First-principles data

hybrid DFT (HSE06) gives Al1 B3 In2 P3 Sb3 (space group P31m) an enthalpy of formation of 0.00 eV atom⁻¹.
hybrid DFT (HSE06) predicts that the (010) surface of CaAg2ZnF8 (space group C2/m) (6.9 Å film) has an ionization energy of 8.70 eV.
SevenNet-0 (machine-learned potential) predicts that a V_Sc^0 center in Co1 Cu1 Sc1 Sn1 (space group F-43m) (32-atom simulation cell, with respect to the elemental phases) has a defect formation energy of 0.81 eV.
HSE12 gives a (110) slab of Au1 In2 Pd1 (space group P4/mmm) (film 4.7 angstroms in thickness) (remark: doubtful: the k-mesh, or the interpolation on it, may be too coarse) a workfunction of 4.48 eV.
DFT (r2SCAN) gives Co1 Fe1 Ni6 (space group Fm-3m) a calculated density of 9.017 g/cm3, a mean nearest-neighbour distance of 2.477 Å, a unit-cell parameter a of 7.007 Å and an average distance d_avg from Ni to the 12 nearest atoms of 2.477 Å.
optB88-vdW gives an In_Sn center (site 2 of 2) in Cu1 Sb3 Sn2 (space group Cc) (sublattice concentration 1/12) a N(E) within ~0.4 eV of EF of 0.229 states/eV per atom.
PBEsol+DMFT predicts that a (001) slab of Ge1 Mn1 Y1 (thickness ≈ 14 Å, indices referred to the ordered cell, La substituted for the outermost Y) has a largest persistent d-electron local moment in the paramagnet of 2.461 Bohr magnetons and a largest instantaneous d-shell moment m_inst of 2.940 Bohr magnetons.
DFT (r2SCAN) gives Ir6 La2 Zn1 (space group P-3m1) a N(E) within ~0.4 eV of EF of 0.785 states/eV per atom.
DFT-PBEsol predicts that a (101) slab of Ba5 Mg1 Sr4 (space group P4/mmm) (film 8.6 angstroms in thickness) has a workfunction of 2.47 eV.
DFT (r2SCAN) predicts that a (110) slab of Cu1 Y3 (space group P4/mmm) (film 12.2 angstroms in thickness) has a surface energy σ of 1.01 J m⁻².
DFT (r2SCAN) gives a neutral P-on-In antisite (site 1 of 3) in In7GaP8 (space group Fmm2) (32-atom cell) an average outward displacement of the defect's nearest neighbors of -0.120 Å and a largest host-atom relaxation distance of 0.190 Å.
DFT-PBEsol gives Hf2 P5 Ti2 (space group C2/m) a reflectivity at 589 nm of 46.15 %, a refractive index at 589 nm of 3.274, an extinction coefficient k at 589 nm of 2.461, a refractive index at 193 nm of 1.605 and an extinction coefficient k at 193 nm of 2.179.